DFT results

PBEsol run on Ta4ZrNbW2Co4 [Amm2] finished: computed energy gap = 0.00 eV
MS0 run on BaPtS6 [P-1] (remark: doubtful) finished: hole conductivity effective mass (directional harmonic mean) = 1.284 m_e
HSE06 run on GaB2 [P6/mmm] finished: electronic density of states near the Fermi level (within about 0.2 eV) = 0.129 states/eV per atom
HSE06 run on L12 VPt3, uniaxial strain ε = +1.5% along [001] finished: electronic density of states near the Fermi level (within about 0.2 eV) = 0.458 states/eV per atom, spin polarization near the Fermi level = 51.31 %, maximum spin magnetic moment on a single atom = 1.940 μ_B, total energy per atom referenced to zero strain = 2.516 meV atom⁻¹, axial stress under uniaxial loading (tensile positive) = 3.834 GPa; vs expt.: unstrained VPt3 (phase not stated): ordered moment = 1 μB (for V, 1.7 K, atomically ordered)
r²SCAN run on Y2O3 [C2/m] finished: theoretical density = 5.541 g/cm³, mean NN distance = 2.270 Å, average distance between Y and its 7 nearest neighbours = 2.373 Å; vs expt.: Y2O3 (cubic, Ia-3): density = 5.03 g/cm³ (X-ray density)
r²SCAN run on lithium hexafluoroplumbate (Li2PbF6) [P-31m] finished: average volume per atom = 11.2 A^3/atom
PBEsol run on Na2NiSnTe4 [I-4] finished: average volume per atom = 29.7 A^3/atom
PBEsol run on Cd2Zn3Se5 [I-4m2] (remark: without LO-TO splitting) finished: ω_max(Γ) = 227 cm-1
r²SCAN run on O6 Sb1 Te1 Tl1 [P312], biaxially strained by +2% in the (0001) plane finished: average volume per atom = 17.0 A^3/atom
MACE-MPA-0+D3(BJ) (machine-learned potential) run on BeCd5Te6 [R3] finished: lowest q = 0 optical phonon frequency ν_opt (minus sign if imaginary) = 28.71 cm-1
LDA run on Ta5 Ti2 W1 [C2] (remark: doubtful: it includes the strain energy of another functional's geometry) finished: mixing enthalpy with respect to Immm TiW3 and Immm TiTa3 = -13.89 meV atom⁻¹
optB88-vdW run on SrMn2C2 [I4/mmm] (remark: doubtful: it relaxed to a cell whose proportions differ from the given one's by over 8%) finished: average volume per atom = 13.5 A^3/atom
r²SCAN run on Co1 Si1 V1 [F-43m] finished: lowest q = 0 optical phonon frequency ν_opt (minus sign if imaginary) = 310.5 cm-1, direction-averaged lattice contribution to the thermal conductivity at room temperature = 61.31 W/(m·K), directionally averaged lattice thermal conductivity at room temperature without isotope scattering = 62.24 W/(m·K)
HSE12s run on Al5 Ti1 [C2/m] finished: average volume per atom = 16.1 A^3/atom
PET-OMAD-S (machine-learned potential) run on As3 Cd4 P5 [P2] finished: GH = 23.49 GPa, VRH Young's modulus = 60.29 GPa, highest Γ-point phonon frequency of the simulation cell = 439.5 cm-1, mixing enthalpy with respect to I4122 CdAs2 and I4122 CdP2 = 17.03 meV atom⁻¹, Poisson's ratio νH in the Hill approximation = 0.283, polycrystalline longitudinal sound velocity = 3.931 km/s
rVV10 run on VSSe [P3m1], on the lattice of HfSSe (remark: without LO-TO splitting) finished: ω_max(Γ) = 311 cm-1
PBE0 run on Al2 As5 Ga2 In1 [R3m] finished: computed energy gap = 1.86 eV
rVV10 run on Ni5PTe2 [I4/mmm] finished: computed energy gap = 0.00 eV
r2SCAN+rVV10 run on Br1 F1 Ni1 [P21/m] finished: lattice parameter a = 5.603 Å, unit-cell edge length b = 3.394 Å, c-axis length = 5.996 Å, theoretical density = 4.851 g/cm³, mean NN distance = 2.157 Å, average distance between Ni and its 3 nearest neighbours = 2.061 Å
MACE-MPA-0 (machine-learned potential) run on Pb1 S1 Se1 Sn1 [Cm] (remark: without LO-TO splitting) finished: ω_max(Γ) = 233 cm-1
PBEsol run on F6 Fe1 Ge1 [R-3] finished: net spin moment = 0.50 μ_B/atom
SevenNet-l3i5 (machine-learned potential) run on ilmenite-type sodium manganese trichloride, biaxially strained by +1.5% in the (11-20) plane finished: total energy per atom referenced to zero strain = 1.408 meV atom⁻¹, ⟨σ∥⟩ (tension positive) = 0.615 GPa
HSE06+D3 run on Br2 Cl4 Pd1 Se2 [P-1] finished: computed energy gap = 2.72 eV
HSE06 run on carbon (C) [Fd-3m], uniaxial strain ε = +1.2% along [111] finished: computed energy gap = 5.34 eV; vs expt.: unstrained C (diamond, Fd-3m): band gap = 5.5 eV (bulk)